DFT results

A Hf atom (bonded to 6 O at 1.96 to 2.41 Å; 2.1 Å from the defect's centre; 5.2 Å into the amorphous HfO2 from the other interface) at an O vacancy (charge 0; 5.5 Å into the amorphous HfO2 from the interface) in a stack of a-HfO2/a-In3GaZn2O8 stack was studied in r2SCAN ΔSCF on HSE06 geometries (remark: atoms' shifts narrowly missed their lab check; one small model of the interface; the frozen core made Hf's shifts 21% too large in test molecules), where its core-level shift (CLS) of Hf 4f from its mean binding energy inside the pristine (defect-free) amorphous HfO2 equals -1.03 eV.
A Hf atom (bonded to 5 O at 1.99 to 2.46 Å and 2 F at 2.16 to 2.26 Å; bonded to the added F; 0.7 Å into the orthorhombic Hf0.5Zr0.5O2 from the interface) at an O vacancy with added 2 F (charge 0; 0.7 Å into the orthorhombic Hf0.5Zr0.5O2 from the interface) in a stack of orthorhombic Hf0.5Zr0.5O2(100)/amorphous SiO2 stack was studied in HSE06 ΔSCF (remark: atoms' shifts narrowly missed their lab check; one small model of the interface; the alloy is an ordered stand-in; the frozen core made Hf's shifts 21% too large in test molecules), where its change in the same atom's Hf 4f binding energy on introducing the defect equals 0.73 eV.